DFT results

Within r2SCAN, averaged at 300 K, Na2Pb2O3 (space group R3c) is found to have a mean hole mass of 1.40 mₑ.
orthorhombic Ga2Al2SbAs3 (space group Fmm2) was studied in r2SCAN+rVV10, where its density-of-states mass of the electrons equals 0.16 mₑ, its electron mass in the lightest direction equals 0.11 mₑ, its electron mass in the heaviest direction equals 0.28 mₑ, its electrons' distance to the next band at their edge equals 1.45 eV, its density-of-states mass of the holes equals 0.91 mₑ and its hole mass in the lightest direction equals 0.31 mₑ.
Within r2SCAN+rVV10, tetragonal chromium selenide bromide (space group I41md) is found to have a volume of 23 Å³ per atom.
orthorhombic Cs2HfO3 (space group Cmcm) was studied in HSE06, where its theoretical band gap equals 4.6 eV.
Within r2SCAN, for the best-conducting or the mean polarisation, Heusler Au2ZrIn (space group Fm-3m) is found to have an energy of the lowest plasmon for the best-conducting or the mean polarisation of 12.46 eV.
Within r2SCAN, trigonal CsYMo2O8 (space group P-3m1) is found to have a density of 3.51 g/cm³, an energy above competing phases of 20 meV/atom and a cohesive energy of 5.86 eV/atom.
orthorhombic BaSr3Pb3Si (space group Imm2) was studied in r2SCAN, where its volume equals 36 Å³ per atom.
AcSI (space group P4/nmm) was studied in r2SCAN, where its electron mass in the lightest direction equals 0.40 mₑ, its electron mass in the heaviest direction equals 0.58 mₑ, its density-of-states mass of the electrons equals 0.45 mₑ, its electrons' distance to the next band at their edge equals 0.48 eV, its electrons' least distance to the next band, among the states near their edge equals 0.40 eV and its hole mass in the lightest direction equals 0.79 mₑ.